First-principles data

Fe6O8(OH)2·H2O in C2 was studied in r2SCAN+U+rVV10, where its energy of formation equals -1.5 eV per atom.
Within GGA-PBEsol, LiZr10CoPd10Pb10 in C222, orthorhombic is found to have a volume of 21 Å³ per atom.
Y4CoSi2 in Pnma, orthorhombic was studied in r²SCAN, where its energy of formation equals -0.6 eV per atom.
Within HSE, TiTcO4 in P-421m, tetragonal is found to have a calculated band gap of 2.2 eV.